| compound | space group | system | experimental value | method | remark | result |
|---|---|---|---|---|---|---|
| NiS | Cmc21 | on the lattice of MnS | unstrained NiS (P63/mmc): ordered moment 1.5 μB (for Ni, just below the first-order magnetic transition) | DFT (LDA) | - | D(E) averaged from about 0.4 eV below to about 0.4 eV above E_F 1.227 states/eV per atom; maximum local spin moment 0.000 μB |
| HfZrNb2O8 | #6 | -1.5% uniaxial strain along [001] | - | DFT-PBEsol | doubtful | D(E) averaged from about 0.4 eV below to about 0.4 eV above E_F 0.427 states/eV per atom |
| WMo | #141 | - | - | vdW-DF2 | - | D(E) averaged from about 0.4 eV below to about 0.4 eV above E_F 0.630 states/eV per atom; ΔE relative to the Cmmm configuration -0.026 meV atom⁻¹ |
| NiMn | #123 | +0.75% uniaxial strain along [001] | - | DFT-PBE | doubtful | D(E) averaged from about 0.4 eV below to about 0.4 eV above E_F 0.937 states/eV per atom |
| Nb2WVO8 | C2/m | - | - | revPBE | not the ground state | D(E) averaged from about 0.4 eV below to about 0.4 eV above E_F 0.537 states/eV per atom; spin polarization ratio near the Fermi energy 11.26 %; maximum local spin moment 1.854 μB |
| Zr3Mo2AlN6 | #156 | +1.5% uniaxial strain along [0001] | - | r²SCAN+SOC | - | D(E) averaged from about 0.4 eV below to about 0.4 eV above E_F 0.334 states/eV per atom |
| ScB7P8 | #25 | - | - | rev-vdW-DF2 | - | D(E) averaged from about 0.4 eV below to about 0.4 eV above E_F 0.193 states/eV per atom |
| Mo2VReS8 | Pmm2 | -2.4% biaxial strain in the (010) plane | - | PBE+D3(BJ) | - | D(E) averaged from about 0.4 eV below to about 0.4 eV above E_F 0.391 states/eV per atom; strain energy per atom 14.31 meV atom⁻¹; mean in-plane stress σ_∥ (positive = tensile) -5.777 GPa |
| Ga7CCl12 | #148 | at 4 GPa | - | DFT-PBE | - | D(E) averaged from about 0.4 eV below to about 0.4 eV above E_F 0.161 states/eV per atom |
| HfW2TiO8 | #65 | - | - | DFT (r2SCAN) | - | D(E) averaged from about 0.4 eV below to about 0.4 eV above E_F 0.377 states/eV per atom |
| Au5Pd3Sn8 | #164 | +1.5% biaxial strain in the (0001) plane | - | DFT-PBEsol | - | D(E) averaged from about 0.4 eV below to about 0.4 eV above E_F 0.406 states/eV per atom; strain energy per atom 4.034 meV atom⁻¹; mean in-plane stress σ_∥ (positive = tensile) 2.022 GPa |
| TaNb3O8 | #47 | +1.5% biaxial strain in the (001) plane | - | DFT-PBEsol | - | D(E) averaged from about 0.4 eV below to about 0.4 eV above E_F 0.492 states/eV per atom; strain energy per atom 8.854 meV atom⁻¹; mean in-plane stress σ_∥ (positive = tensile) 8.246 GPa |
| In4SbAlN6 | P3m1 | - | - | PW91 | - | D(E) averaged from about 0.4 eV below to about 0.4 eV above E_F 0.149 states/eV per atom |
| TiTa2Co9 | #123 | at 10 GPa | - | DFT-PBE | - | D(E) averaged from about 0.4 eV below to about 0.4 eV above E_F 1.021 states/eV per atom |
| MgCu2Te3 | #156 | - | - | DFT-PBEsol | - | D(E) averaged from about 0.4 eV below to about 0.4 eV above E_F 0.574 states/eV per atom |
| HfTi5N6 | #162 | - | - | DFT (LDA) | - | D(E) averaged from about 0.4 eV below to about 0.4 eV above E_F 0.485 states/eV per atom |
| TiRu3O8 | #12 | -3% uniaxial strain along [001], other dimensions held | - | r²SCAN+rVV10 | - | D(E) averaged from about 0.4 eV below to about 0.4 eV above E_F 0.603 states/eV per atom |
| NbTi5O12 | #12 | -1.6% biaxial strain in the (001) plane | - | DFT-PBEsol | doubtful: the average over energy may be far from the value at the Fermi level itself, and can even change the other way | D(E) averaged from about 0.4 eV below to about 0.4 eV above E_F 0.275 states/eV per atom |
| La11Ni4In9 | #65 | +3.38% shear strain between [001] and [010] | - | AM05 | - | D(E) averaged from about 0.4 eV below to about 0.4 eV above E_F 0.736 states/eV per atom |
| ZrTi5N6 | #12 | -1% biaxial strain in the (001) plane | - | DFT-PBE | - | D(E) averaged from about 0.4 eV below to about 0.4 eV above E_F 0.425 states/eV per atom; strain energy per atom 3.261 meV atom⁻¹; mean in-plane stress σ_∥ (positive = tensile) -5.224 GPa |
| RuCo2NiSi8 | #10 | -0.5% biaxial strain in the (001) plane | - | DFT-PBE | - | D(E) averaged from about 0.4 eV below to about 0.4 eV above E_F 0.339 states/eV per atom |
| VMo2N3 | #194 | - | - | DFT-PBEsol | - | D(E) averaged from about 0.4 eV below to about 0.4 eV above E_F 0.465 states/eV per atom; ΔE relative to the P-6m2 configuration -13.73 meV atom⁻¹ |
| LiFe6SnGe3 | #160 | -0.8% biaxial strain in the (0001) plane | - | DFT-PBE | - | D(E) averaged from about 0.4 eV below to about 0.4 eV above E_F 0.759 states/eV per atom; spin polarization ratio near the Fermi energy -35.49 %; maximum local spin moment 2.105 μB; strain energy per atom 1.453 meV atom⁻¹; mean in-plane stress σ_∥ (positive = tensile) -2.104 GPa |
| Nb3WO8 | #71 | at 20 GPa | - | DFT-PBEsol | - | D(E) averaged from about 0.4 eV below to about 0.4 eV above E_F 0.424 states/eV per atom |